DFT results

At the DFT-PBEsol level, a neutral Sc antisite on the Li site in LiCoSc2 (Fm-3m) (calculated in a cell of 32 atoms) shows a density of states within about 0.4 eV of the Fermi energy of 0.702 states/eV per atom. At the DFT-r2SCAN level, Ti on the Ta site (next to 8 Ta) in ordered Ta0.875Nb0.125 (Im-3m) (site fraction 1/28) shows a density of states within about 0.4 eV of the Fermi energy of 1.277 states/eV per atom. According to DFT-PBEsol, Zn on the Co site in CoCuAl (F-43m) (site fraction 1/8) has a density of states within about 0.4 eV of the Fermi energy of 0.988 states/eV per atom. At the DFT-PBEsol level, Pb on the Sb site in A15 Ta3Sb (site fraction 1/8) shows a density of states within about 0.4 eV of the Fermi energy of 0.517 states/eV per atom.